rhombohedral Ni<sub>2</sub>BO<sub>6</sub>N (space group R32) was studied in r2SCAN+U, where its enthalpy of formation equals -1.29 eV atom⁻¹.
Within r2SCAN, Na2CdSnTe4 (space group I-42m) is found to have an enthalpy of formation of -0.65 eV atom⁻¹.
Ni3In4Ga (space group R-3m) was studied in r2SCAN, where its enthalpy of formation equals -0.23 eV atom⁻¹.
Within r2SCAN+rVV10, tetragonal ordered Cs<sub>0.5</sub>K<sub>0.5</sub>H (space group I4<sub>1</sub>/amd) is found to have an enthalpy of formation of -0.28 eV atom⁻¹.
orthorhombic SnCoLa (space group Pnma) (spin polarization neglected) was studied in PBE, where its enthalpy of formation equals -0.45 eV atom⁻¹.
Li2ReO4 (space group Cmce) was studied in r2SCAN, where its enthalpy of formation equals -1.98 eV atom⁻¹.
Within r2SCAN+rVV10, KSbF4 (space group P4/nmm) is found to have an enthalpy of formation of -2.47 eV atom⁻¹.
Within r2SCAN, tetragonal FeRb<sub>2</sub>F<sub>5</sub> (space group P4/mmm) is found to have an enthalpy of formation of -2.89 eV atom⁻¹.
rhombohedral Ti<sub>2</sub>CrMn<sub>2</sub>N<sub>5</sub> (space group R3m) was studied in r2SCAN+rVV10, where its enthalpy of formation equals -1.20 eV atom⁻¹.
Ra(PF6)2 (space group P-4m2) was studied in r2SCAN+rVV10, where its enthalpy of formation equals -3.15 eV atom⁻¹.
Within r2SCAN, double perovskite RuNiY<sub>2</sub>O<sub>6</sub> is found to have an enthalpy of formation of -2.55 eV atom⁻¹.
cubic Cr<sub>3</sub>Mg<sub>4</sub>O<sub>13</sub> (space group P-43m) was studied in r2SCAN+U, where its enthalpy of formation equals -2.14 eV atom⁻¹.
monoclinic IrScCa<sub>2</sub>O<sub>6</sub> (space group C2/m) was studied in r2SCAN, where its enthalpy of formation equals -2.62 eV atom⁻¹.
rhombohedral Ho<sub>3</sub>AsS<sub>6</sub> (space group R3) was studied in r2SCAN+rVV10, where its enthalpy of formation equals -1.77 eV atom⁻¹.
tetragonal BiSrO<sub>3</sub> (space group I4/m) was studied in r2SCAN+rVV10, where its enthalpy of formation equals -2.02 eV atom⁻¹.
Within r2SCAN+D4, Bi2ONI (space group Cccm) is found to have an enthalpy of formation of -0.54 eV atom⁻¹.
BaMn2SbO6 (space group P1) was studied in r2SCAN, where its enthalpy of formation equals -2.05 eV atom⁻¹.
hexagonal NiCo<sub>4</sub>Y (space group P6/mmm) was studied in r2SCAN, where its enthalpy of formation equals -0.11 eV atom⁻¹.
Within r2SCAN+rVV10, orthorhombic AlBaO<sub>2</sub>I (space group C222<sub>1</sub>) is found to have an enthalpy of formation of -2.87 eV atom⁻¹.
Within r2SCAN, monoclinic Mn<sub>3</sub>MgSr<sub>2</sub>Sb<sub>4</sub> (space group C2) is found to have an enthalpy of formation of -0.74 eV atom⁻¹.
Within r2SCAN, orthorhombic barium manganate(VI) (space group Pnma) is found to have an enthalpy of formation of -2.18 eV atom⁻¹. Experimentally, it has a formation enthalpy of -1225.9 kJ/mol (single crystal, 298 K).
Within r2SCAN+rVV10, cubic PbPtMgGd (space group F-43m) is found to have an enthalpy of formation of -0.62 eV atom⁻¹.
Within HSE06, monoclinic CuCsF<sub>3</sub> (space group C2/c) is found to have an enthalpy of formation of -2.28 eV atom⁻¹.
Within HSE06, rhombohedral CuRb<sub>3</sub>C<sub>4</sub> (space group R-3m) is found to have an enthalpy of formation of 0.30 eV atom⁻¹.